We ran r²SCAN on Fe₅Co₂Ni (#123) and found that its modulus of rigidity is 104 GPa and its modulus of elasticity is 265 GPa. We ran r²SCAN+U on Tl2V3O7 (C2/m) and found that its modulus of rigidity is 12 GPa and its modulus of elasticity is 31 GPa. When CuAu-I ordered In₀.₅Ga₀.₅As is calculated with r²SCAN+rVV10, the modulus of rigidity is 36 GPa and the modulus of elasticity is 92 GPa. We ran r²SCAN on K₂Tl₂Al₃Si₃O₁₂Cl (#195) and found that its modulus of rigidity is 32 GPa and its modulus of elasticity is 86 GPa. We ran r²SCAN on LiPd2Be15 (P3m1) and found that its modulus of rigidity is 129 GPa and its modulus of elasticity is 291 GPa. When Na5Tb4Si4O16F (I-4) is calculated with r²SCAN, the modulus of rigidity is 54 GPa and the modulus of elasticity is 141 GPa. We ran r²SCAN+rVV10 on TiNbTe₃ (#8) and found that its modulus of rigidity is 21 GPa and its modulus of elasticity is 54 GPa. When Li₂Cu₃Ag (#166) is calculated with r²SCAN, the modulus of rigidity is 34 GPa and the modulus of elasticity is 90 GPa. When Ba₂SrO₃ (#71) is calculated with r²SCAN, the modulus of rigidity is 42 GPa and the modulus of elasticity is 107 GPa. We ran r²SCAN+rVV10 on ZnInPS (#160) and found that its modulus of rigidity is 32 GPa and its modulus of elasticity is 84 GPa. We ran r²SCAN+rVV10 on Be₃GeP₂Te₂ (#115) and found that its modulus of rigidity is 55 GPa and its modulus of elasticity is 132 GPa. When CaWB₄ (#55) is calculated with r²SCAN, the modulus of rigidity is 180 GPa and the modulus of elasticity is 418 GPa. When GaV(BO₃)₂ (#148) is calculated with r²SCAN, the modulus of rigidity is 108 GPa and the modulus of elasticity is 277 GPa. When Li4MoO5 (P-1) is calculated with r²SCAN, the modulus of rigidity is 57 GPa and the modulus of elasticity is 141 GPa. When Sb₂S₅ (#14) is calculated with r²SCAN+rVV10, the modulus of rigidity is 10 GPa and the modulus of elasticity is 25 GPa. We ran r²SCAN on Gd2Si2O7 (Fd-3m) and found that its modulus of rigidity is 133 GPa and its modulus of elasticity is 335 GPa. We ran r²SCAN+rVV10 on ScHf₃Zr₂CuTe₂ (#38) and found that its modulus of rigidity is 67 GPa and its modulus of elasticity is 169 GPa. When Hf2Nb2C3 (C2/m) is calculated with r²SCAN, the modulus of rigidity is 146 GPa and the modulus of elasticity is 359 GPa. We ran r²SCAN+rVV10 on ordered Mg₀.₅Zn₀.₅Se₂ (#14) and found that its modulus of rigidity is 35 GPa and its modulus of elasticity is 89 GPa. When SmTaO₄ (#13) is calculated with r²SCAN, the modulus of rigidity is 75 GPa and the modulus of elasticity is 195 GPa. We ran r²SCAN on Sr₂HfO₄ (#55) and found that its modulus of rigidity is 63 GPa and its modulus of elasticity is 161 GPa. We ran r²SCAN+rVV10 on Li3InBi2 (I-42d) and found that its modulus of rigidity is 19 GPa and its modulus of elasticity is 47 GPa. We ran r²SCAN on Ti₇Cd₃C₄ (#166) and found that its modulus of rigidity is 74 GPa and its modulus of elasticity is 188 GPa. When TiMo₇ (#123) is calculated with r²SCAN, the modulus of rigidity is 109 GPa and the modulus of elasticity is 285 GPa.